Calculated properties

When a defect pair of calcium on the gallium site and cadmium on the gallium site in GaN (net spin 1 μB at charge -1 and 0 μB at charge -2, in a metastable form at charge -2) is calculated with DD-r2SCAN (remark: the pair isn't bound at some charges; such values missed their lab check), the Eem^vert (e⁻ capture, initial q = -1) is 1.46 eV, the E_opt (vertical), electron photoionization to the conduction band from charge -2 is 2.60 eV, the classical (Franck-Condon) emission energy for radiative hole capture at charge -2 is 1.09 eV and the Franck-Condon photoionization energy for hole release from charge -1 is 2.23 eV.